According to r2SCAN meta-GGA, InAl<sub>2</sub>P<sub>3</sub> (Cc, No. 9) has a net magnetic moment of 0.00 μB per atom. At the HSE06, with r2SCAN's spin-orbit correction level, Ag2ZnSiTe4 (I-4) shows a calculated band gap in the photodiode of 1.39 eV. According to the Bethe-Salpeter equation (on r2SCAN's bands), RbScF<sub>4</sub> (Cmcm, No. 63) has a binding energy of the lowest singlet exciton by the Bethe-Salpeter equation of 2.901 eV, a height of the lowest singlet exciton above the lowest triplet of 193.5 meV, a best-polarised oscillator strength of the first bright exciton of 0.3 per nm³, a total oscillator strength of the first bright exciton of 0.11 per nm³, a separation of the lowest singlet from the first that isn't dark of 0.000 meV and a height of the first bright exciton above the lowest singlet of 0.000 meV. According to r2SCAN meta-GGA, HfZr<sub>2</sub>Cu (Cmcm, No. 63) has a net magnetic moment of 0.00 μB per atom. According to phonons alone in r2SCAN, at 300 K, Sc<sub>2</sub>GeAs (Cmcm, No. 63) has a mean free path of electrons at 300 K in r2SCAN, with any correction for spin-orbit coupling of 9.7 nm and a phonon-limited resistivity at 300 K of 34.53 μΩ cm. At the AMSET without the carriers' screening of phonons (r2SCAN's bands fitted to HSE06's, with spin-orbit coupling) level, kesterite-type Cu2ZnGeS4 shows a share of polar phonons in the pure crystal's scattering of electrons at 300 K of 90 %, a ratio of the best axis's peak power factor with electrons at 300 K by AMSET to the worst axis's at that doping of 1.3, a peak power factor with electrons at 300 K by AMSET along the best axis of 6.4 μW/(cm K²), a conductivity with 10¹⁹ electrons per cm³ at 300 K by AMSET of 281 S/cm and a mobility with 10¹⁹ electrons per cm³ at 300 K by AMSET of 176 cm²/(V s). According to rev-vdW-DF2, alpha-NaFeO2-type SrHfN<sub>2</sub> has a net magnetic moment of 0.00 μB per atom. At the Meep, on r2SCAN level, HfAu (P4/mmm, No. 123) shows a wire-grid extinction ratio at 365 nm of 17.1 dB and a wire-grid transmittance at 365 nm of 68 %. According to r2SCAN+rVV10, InAl<sub>2</sub>N<sub>3</sub> (Cmc2<sub>1</sub>, No. 36) has a density of 4.94 g/cm³, an energy above competing phases of 5 meV/atom and a cohesive energy of 5.25 eV/atom. According to r2SCAN meta-GGA, RbBa<sub>2</sub>IrO<sub>6</sub> (P2<sub>1</sub>/c, No. 14) has a density of 6.28 g/cm³, an energy above competing phases of 52 meV/atom, a cohesive energy of 4.74 eV/atom and a states at Fermi level of 0.35 per eV per atom. At the GGA-PBEsol level, TiWB<sub>2</sub> (Amm2, No. 38) shows a resistivity at 300 K of 11.6 μΩ cm. At the OFR2 level, TaMnCo<sub>4</sub> (F-43m, No. 216) shows a largest atomic moment of 3.37 μB, a magnetisation of 1.32 T, a size of the spin polarisation at Fermi level of 47 % and a lead of parallel spins over the best other order of 57 meV per magnetic atom. At the r2SCAN+rVV10 level, AuSi (Cmcm, No. 63) shows a formation energy of 0.04 eV per atom. At the AMSET (on HSE06's bands) level, Cd<sub>5</sub>Se<sub>4</sub>S (P3m1, No. 156) shows a mobility of electrons in the photodiode of 348.1 cm²/(V s) and a mobility of holes in the photodiode of 27.8 cm²/(V s). At the HSEsol level, CdSnTeO<sub>6</sub> (P312, No. 149) shows a static dielectric constant of 10.1. At the r2SCAN meta-GGA level, AgCuCdSiSe4 (Pc) (temperature: 300) shows a lattice thermal conductivity in its best direction at 300 K by the Boltzmann equation in r2SCAN of 1.15 W/(m K), a mean lattice thermal conductivity with one isotope of each element at 300 K by the Boltzmann equation in r2SCAN of 1.07 W/(m K), a share of the heat-carrying phonons' scattering that is by four-phonon collisions at 300 K by the Boltzmann equation in r2SCAN of 22.1 %, a free path beyond which half of the heat is carried at 300 K by the Boltzmann equation in r2SCAN of 78.9 nm, a lattice thermal conductivity along a at 300 K by the Boltzmann equation in r2SCAN of 1.09 W/(m K) and a lattice thermal conductivity along b at 300 K by the Boltzmann equation in r2SCAN of 0.96 W/(m K).